Simulation summary

r²SCAN gives the (10-12) Al1 In1 O3 surface (space group P6₃/mmc) (a half layer of O termination above AlO, from the bulk band edges) an ionization potential of 8.12 eV.
HSE gives the (103) Al2 Ca3 O6 surface (space group I4/mmm) (O termination above Ca, from the bulk band edges) an ionization potential of 6.14 eV.
r²SCAN+U predicts that the (10-1) B4 Fe1 O7 surface (space group P2₁/m) (O termination above B, from the bulk band edges) has an ionization potential of 8.23 eV.
HSE predicts that the (010) Hg1 Na1 O4 P1 surface (space group Cmcm) (a half layer of O termination above Hg, from the bulk band edges) has an ionization potential of 7.76 eV.
r²SCAN predicts that the (01-12) Ca2 O6 Sb1 Y1 surface (space group R-3) (CaO termination above CaO, from the bulk band edges) has an ionization potential of 5.08 eV.
r²SCAN gives the (11-20) surface of 4H-AlN (space group P63mc) (ending in AlN over AlN, from the bulk band edges) an ionization potential of 6.30 eV.
HSE gives the (10-10) Mg1 O8 Zn7 surface (space group P3m1) (Zn₂O₂ termination above Zn₂O₂ and Zn₂O₂, from the bulk band edges) an ionization potential of 7.13 eV.
HSE gives the (14-50) Br1 Cs1 F6 surface (space group R-3) (2 F (out of Br1 Cs1 F6) termination above CsBrF4 (out of Br1 Cs1 F6) and Br1 Cs1 F6, from the bulk band edges) an ionization potential of 8.92 eV.
HSE predicts that the (310) surface of Sr2LaCu2GaO7 (space group Ima2) (ending in Ga over O, from the bulk band edges) has an ionization potential of 5.08 eV.
HSE predicts that the (001) Hf3 Ni4 Sb4 surface (space group I-42m) (a half layer of Ni termination above HfSb₂, from the bulk band edges) has an ionization potential of 4.89 eV.
r²SCAN+U gives the (21-30) surface of SrNiO3 (space group P63mc) (ending in O over O, Sr and O, from the bulk band edges) an ionization potential of 5.98 eV.
HSE gives the (100) half-Heusler GdPtSb surface (GdSb termination above Pt, from the bulk band edges) an ionization potential of 3.34 eV.
HSE predicts that the (210) Rh1 S1 Sb1 surface (space group P2₁3) (S termination above S and 2 Rh, from the bulk band edges) has an ionization potential of 5.60 eV.
r²SCAN+rVV10 gives the (010) surface of Ge2TeSe (space group Pmc21) (ending in GeTe over GeSe, from the bulk band edges) an ionization potential of 4.72 eV.
r²SCAN gives the (101) surface of Ti3Ni4Sb4 (space group I-42m) (ending in half a plane of Sb over Ni, from the bulk band edges) an ionization potential of 4.70 eV.
r²SCAN gives the (100) As1 La2 O2 Sb1 Zn2 surface (space group P4mm) (LaZnAsO termination above LaZnSbO, from the bulk band edges) an ionization potential of 3.21 eV.